{"formula": "NaHf2N3", "sg": "P-3m1", "case": "-0.5% biaxial strain parallel to (0001)", "xc": "BLYP", "lowest optical-branch frequency at the BZ center (negative for an imaginary mode) [cm^-1]": 60.55}
{"formula": "TiSi5C6", "sg": "P3m1", "xc": "DFT-HSE06", "ΔE_f [eV atom⁻¹]": -0.25}
{"formula": "ordered Mg0.5Hg0.5Te", "sg": "P-4m2", "xc": "DFT-PBEsol", "remark": "doubtful: two programs disagree under PBEsol", "direction-averaged lattice contribution to the thermal conductivity at 300 K [W m-1 K-1]": 1.592, "isotropic average of the lattice thermal conductivity tensor at 300 K in the absence of isotopic disorder [W m-1 K-1]": 1.605}
{"formula": "MgYPdRh", "sg": "F-43m", "xc": "DFT (LDA)", "remark": "without LO-TO splitting", "top zone-centre optical mode [cm^-1]": 259}